formula & space group & system & expt. & theory & remark & E_surf [J/m^2] \\
\hline
hcp nickel (0001) & #194 & 16.1 Å thick film & Ni (Fm-3m): mean surface energy = 1.94 J/m² (at melting point, in vacuum, zero creep) & vdW-DF-C09 & doubtful: it includes the strain energy of another functional's geometry & 2.74 \\
calcium nitride chloride (11-20) & #164 & 5.4 Å thick film & - & PBE & - & 0.89 \\
rock-salt SrO & Fm-3m & (001) surface, 7.7 Å film & - & PBE & doubtful: it includes the strain energy of another functional's geometry & 0.48 \\
wurtzite cadmium sulphide (11-20) & - & 4.2 Å thick film & - & PET-OMat-S (machine-learned potential) & - & 0.27 \\
L12 LaPd3 (1 1 1) & - & 4.8 Å thick film & - & PBE & doubtful: it includes the strain energy of another functional's geometry & 0.97 \\
AgZn3 (11-20) & #187 & 7.2 Å thick film & - & MACE-MPA-0 (machine-learned potential) & - & 0.75 \\
ordered Cd0.5Zn0.5S (11-20) & #156 & 5.9 Å thick film & - & LDA & - & 0.53 \\
Pd & Fm-3m & (311) surface, 10.5 Å film & Pd (fcc, Fm-3m): mean surface energy = 2.1 J/m² & PBE+D2 & doubtful: it includes the strain energy of another functional's geometry & 2.43 \\